At the transition-state theory on r²SCAN+rVV10 (no better than guessing on published processes) level, the initial uptake of bis(ethylbenzene)molybdenum with no inhibitor on Mo(110) (bare) vs. amorphous HfO₂ (bare) (precursor at 10 Pa) (remark: this method missed its lab check on sticking probabilities; first steps on ideal surfaces, not a film's selectivity; one patch of a glass that a learned potential made; this approach missed its lab check on selectivity; uptake on Mo(110) may be too high; uptake on bare HfO2 is rough) shows a log10 relative uptake rate of Mo(110) with respect to the bare surface of HfO₂ at 250 °C of 8.3 and a log10 relative uptake rate of Mo(110) with respect to the bare surface of HfO₂ at 350 °C of 8.0.